When ScNi$_6$Ge$_6$ in Immm, No. 71 is calculated with r2SCAN, the optical dielectric constant (real part, 633 nm) is 4.1 and the imaginary dielectric function ε$_2$(633 nm) is 20.
When Zr3Pt4Zn2 in C2/m is calculated with r2SCAN, the optical dielectric constant (real part, 633 nm) is 0.14 and the imaginary dielectric function ε$_2$(633 nm) is 18.
When CaAu$_3$Ga$_2$ in P6$_3$/mmc, No. 194 is calculated with r2SCAN, the optical dielectric constant (real part, 633 nm) is -11 and the imaginary dielectric function ε$_2$(633 nm) is 22.
When SrCu$_2$ZnGa in Imm2, No. 44 is calculated with r2SCAN, the optical dielectric constant (real part, 633 nm) is -18 and the imaginary dielectric function ε$_2$(633 nm) is 18.